DFT results

## bare TiSi2 (001) substrate (C54 phase), surface Si atom (bonded to 2 Si and 4 Ti, and to C of the adsorbate; level with the adsorbate-free surface's top heavy atom) beside intact adsorbed HCOOH, adsorbed at an areal density of 0.64/nm²
r2SCAN ΔSCF on r2SCAN+rVV10 geometries results
remark: its lab check passed, but had no case like this; the thin slab distorts; the surface is metastable, as it has a lower form
Si 2p3/2 core-electron binding energy (CEBE) from EF on a scale anchored to one measured line: 99.29 eV
Si 2p3/2 core-level shift with respect to the substrate line: 0.32 eV
Si 2p3/2 initial-state shift vs. the substrate line: 0.26 eV
final-state (screening) contribution to the Si 2p3/2 binding energy shift from the substrate line: 0.06 eV

## zinc blende AlN with Zr on 18.8% of the cation sites and compensating vacancies on 6.25% of the cation sites, stress-free, one quasi-random Al36Zr9N48 cell
DFT-LDA results
remark: the same calculation in HSE06 missed its lab check
calculated bandgap (counting any defect levels): 1.43 eV